Computed values

Calculations on Fm-3m Al(111) on P63/mmc BaNiO3(10-10) with r²SCAN+rVV10 yield a minimum interfacial distance of 1.76 Å and an interface dipole of 1.34 eV.
Calculations on a Ge0.59375Si0.40625/Si heterostructure, (001) orientation, at the in-plane lattice constant of Si with HSE06 with spin–orbit coupling yield a conduction band offset of Si with respect to Ge0.59375Si0.40625 of -0.210 eV, a valence band offset of Ge0.59375Si0.40625 with respect to Si of 0.619 eV, a calculated band gap E_g of Ge0.59375Si0.40625 of 0.713 eV and a calculated band gap E_g of Si of 1.12 eV.
Calculations on the cubic K(110)/cubic MgAu(110) interface with r²SCAN+rVV10 yield a W_sep of 0.862 J/m2, a minimum interfacial distance of 3.17 Å and a ΔΦ (K relative to MgAu) of -1.77 eV.
Calculations on hexagonal FeSn(0001)/orthorhombic AlGaN2(010) [wurtzite (10-10)] with r²SCAN+rVV10 with HSE06 band edges (remark: this method failed a lab check: a barrier's change between two metals on one substrate) yield an n-type Schottky barrier of 2.13 eV and a p-type Schottky barrier of 2.25 eV.
Calculations on the tetragonal RuO2(101)/tetragonal ZnSb2O6(101) interface, lattice match 2 with r²SCAN+rVV10 (remark: this method failed a lab check: work of separation) yield a W_sep of 1.42 J/m2.
Calculations on P63/mmc TaS2(0001) on Fm-3m VH2(111) with r²SCAN+rVV10 yield a W_sep of 0.953 J/m2, a minimum interfacial distance of 2.25 Å and a ΔΦ (TaS2 relative to VH2) of 1.61 eV.
With r²SCAN+rVV10 with HSE06 band edges, we obtain for the tetragonal LaOCl(001)/tetragonal Bi2OS2(001) interface, lattice match 2 a valence band offset of LaOCl with respect to Bi2OS2 of -2.55 eV and a conduction band offset of LaOCl with respect to Bi2OS2 of 2.12 eV.
Calculations on the cubic LaN(100)/cubic SrZrO3(100) interface with r²SCAN+rVV10 yield a W_sep of 1.29 J/m2, a minimum interfacial distance of 2.27 Å and an interface dipole of -1.02 eV.
Calculations on the hexagonal ScB2(0001)/hexagonal AlN(0001)B interface, lattice match 2 with r²SCAN+rVV10 (remark: this method failed a lab check: work of separation) yield a W_sep of 4.65 J/m2.
With r²SCAN, we obtain for η-carbide-type Ti4Ni2O (species: Al, start: crystal) an energy liberated by reaction with solid Al of 0.83 eV per Al atom and a first-step mass gain due to Al uptake of 22.1 %.
With r²SCAN+rVV10, we obtain for Hf-terminated SrHfO3(101) (orthorhombic perovskite structure) covered by V(110) an equilibrium interfacial distance d_0 of 1.54 Å.
Calculations on Zr2W3Si (P4_332) with r²SCAN yield a net magnetization of 0.0 μB/atom.
With r²SCAN+rVV10 with HSE06 band edges, we obtain for Immm CsO(010) on Pnnm Bi2O2S(110) a valence band offset of CsO with respect to Bi2O2S of 0.809 eV and a conduction band offset of CsO with respect to Bi2O2S of 2.70 eV.
Calculations on Ta2V3Ge (P6_3/mmc) with r²SCAN yield a shear modulus of elasticity of 70 GPa and a Young modulus of 189 GPa.
Calculations on a bilayer with InSe on top of In2Se3-tet with r²SCAN+rVV10 with HSE06 band edges (remark: this method failed a lab check: barrier for holes) yield a valence band offset of In2Se3-tet with respect to InSe of 0.970 eV.
With r²SCAN+rVV10, we obtain for the cubic ScAuSn(100)/cubic MgO(100) interface a W_sep of 0.551 J/m2, a minimum interfacial distance of 2.45 Å and an interface dipole of 0.951 eV.
Calculations on the rhombohedral Sb(0001)/hexagonal Si3N4(10-10) interface with r²SCAN+rVV10 yield a minimum interfacial distance of 2.11 Å and an interface dipole of -0.935 eV.
Experimentally, the interface of GaN with SiO2 has a valence band offset of 2 eV (GaN's edge is the higher, MBE film, in situ XPS/UPS) and a conduction band offset of 3.6 eV (SiO2's edge is the higher, MBE film, in situ XPS/UPS). Calculations on P3221 SiO2(10-10) on P63mc GaN(10-10) with r²SCAN+rVV10 with HSE06 band edges yield a valence band offset of SiO2 with respect to GaN of -1.56 eV and a conduction band offset of SiO2 with respect to GaN of 3.10 eV.
Calculations on TiNi4PtAl2 (I4/mmm) with r²SCAN yield a heat of formation of -0.6 eV per atom.
With r²SCAN+rVV10 with HSE06 band edges, we obtain for TiSi2(021) (Cmcm)/cubic Na2Te(110), lattice match 2 (remark: this method failed a lab check: a barrier's change between two metals on one substrate) an n-type Schottky barrier of 0.816 eV and a p-type Schottky barrier of 1.90 eV.
Calculations on Li3Ga3Te2S4 (I-42d) with r²SCAN yield a D_calc of 3.71 g/cm3, a decomposition energy ΔE_d (compound minus competing phases) of 29 meV atom⁻¹ and a cohesive energy of 3.48 eV per atom.
With r²SCAN+rVV10, we obtain for the cubic AlSb(110)/cubic TaRuSb(110) interface a W_sep of 2.28 J/m2, a minimum interfacial distance of 2.66 Å and an interface dipole of -0.230 eV.
Calculations on Fm-3m SrF2(110) on P42/mnm SnO2(100) with r²SCAN+rVV10 yield a W_sep of 0.671 J/m2, a minimum interfacial distance of 2.05 Å and an interface dipole of -2.40 eV.
Calculations on Ge0.9375Sn0.0625/Si0.53125Ge0.46875 on Si0.25Ge0.75(001) with HSE06 with spin–orbit coupling yield a conduction band offset of Si0.53125Ge0.46875 with respect to Ge0.9375Sn0.0625 of -0.273 eV, a valence band offset of Ge0.9375Sn0.0625 with respect to Si0.53125Ge0.46875 of 0.560 eV, a calculated band gap E_g of Ge0.9375Sn0.0625 of 0.521 eV and a calculated band gap E_g of Si0.53125Ge0.46875 of 0.807 eV.